Computed values

formula	space group	case	method	remark	result
MgSc3Au2	P4/mmm	-	HSE12s	-	D(E) averaged from about 0.4 eV below to about 0.4 eV above EF 0.583 states/eV per atom
AgMgBaGe2	I-4m2, #119	Sn_{Ge} defect, site fraction 1/10	r2SCAN	-	D(E) averaged from about 0.4 eV below to about 0.4 eV above EF 0.273 states/eV per atom
Ca3Sr2Ba	P4/mmm, #123	-	PBEsol+D3(BJ)	-	D(E) averaged from about 0.4 eV below to about 0.4 eV above EF 1.488 states/eV per atom
Nb2Ta4HfC7	C2/m, #12	neutral Ta_{Nb} defect, 28 atoms per supercell	r2SCAN-L	-	D(E) averaged from about 0.4 eV below to about 0.4 eV above EF 0.308 states/eV per atom
Au4In2SnSb	I4/mmm	Pb substituting for Sn, 1 in 4	SOGGA	-	D(E) averaged from about 0.4 eV below to about 0.4 eV above EF 0.408 states/eV per atom
PbSn3Nb2	Fdd2, #43	-	HSE06	-	D(E) averaged from about 0.4 eV below to about 0.4 eV above EF 0.419 states/eV per atom; mixing enthalpy with respect to Fddd NbSn2 and Fddd NbPb2 8.630 meV atom⁻¹
orthorhombic RuB2	-	Si_{Ru} defect, dopant: Si, 12.5%	HSE06	-	D(E) averaged from about 0.4 eV below to about 0.4 eV above EF 0.168 states/eV per atom
Pt2BaAs2	I4/mmm, #139	neutral V_{Ba} defect, 25 atoms per supercell	HSEsol	-	D(E) averaged from about 0.4 eV below to about 0.4 eV above EF 0.319 states/eV per atom
L12 Ni3Si	-	Cd_{Ni} defect, site fraction 1/24	r2SCAN	-	D(E) averaged from about 0.4 eV below to about 0.4 eV above EF 0.490 states/eV per atom
TaZr3S8	R-3m, #166	neutral C_{i} defect, 24 atoms per supercell	r2SCAN+SOC	-	D(E) averaged from about 0.4 eV below to about 0.4 eV above EF 0.256 states/eV per atom
In3AlGa12Sr2Ba2	I4mm, #107	-	r2SCAN	doubtful	D(E) averaged from about 0.4 eV below to about 0.4 eV above EF 0.298 states/eV per atom
WPO5	C2/c, #15	N_{O} defect (site 3 of 3), site fraction 1/20	mBEEF	-	D(E) averaged from about 0.4 eV below to about 0.4 eV above EF 0.360 states/eV per atom